* BaCu₂B₂O₆ (space group I4̄2m): r2SCAN+U largest atom-resolved magnetic moment 0.67 Bohr magnetons, volume magnetization μ_0M 0.00 T, energy by which FM order is favored over the best competing order -10 meV per magnetic atom
* MnFeO₃H (space group P1̄): r2SCAN+U+rVV10 largest atom-resolved magnetic moment 4.13 Bohr magnetons, volume magnetization μ_0M 0.00 T, energy by which FM order is favored over the best competing order -145 meV per magnetic atom
* SrMgFe2 (space group I4/mmm): DFT (r2SCAN) largest atom-resolved magnetic moment 2.87 Bohr magnetons, volume magnetization μ_0M 0.00 T, absolute DOS spin polarization at E_F 0.00 %, energy by which FM order is favored over the best competing order -9 meV per magnetic atom
* CuMn₃Ta₂ (space group P6₃/mmc): DFT (r2SCAN) largest atom-resolved magnetic moment 2.98 Bohr magnetons, volume magnetization μ_0M 0.00 T, absolute DOS spin polarization at E_F 0.00 %, energy by which FM order is favored over the best competing order -152 meV per magnetic atom
* PdNi₃Cr₃ (space group Amm2): DFT (r2SCAN) largest atom-resolved magnetic moment 2.85 Bohr magnetons, volume magnetization μ_0M 0.00 T, absolute DOS spin polarization at E_F 0.00 %
* ZrMnAu2 (space group P4/nmm): DFT (r2SCAN) (remark: the magnetic order is undecided) largest atom-resolved magnetic moment 4.10 Bohr magnetons, energy by which FM order is favored over the best competing order -367 meV per magnetic atom
* IrKO₄ (space group I4₁/amd): hybrid DFT (HSE06) largest atom-resolved magnetic moment 0.58 Bohr magnetons, volume magnetization μ_0M 0.00 T, energy by which FM order is favored over the best competing order -10 meV per magnetic atom
* FeNi3 (space group P63/mmc): DFT (r2SCAN) largest atom-resolved magnetic moment 3.19 Bohr magnetons, volume magnetization μ_0M 1.41 T, absolute DOS spin polarization at E_F 52 %, energy by which FM order is favored over the best competing order 72 meV per magnetic atom; vs experiment: Fe0.25Ni0.75 (Pm-3m): ordered moment 3.1 μB (single crystal, for Fe, 300 K, atomically ordered, neutron scattering); FeNi3 (Pm-3m): saturation magnetisation 1.265 T (300 K)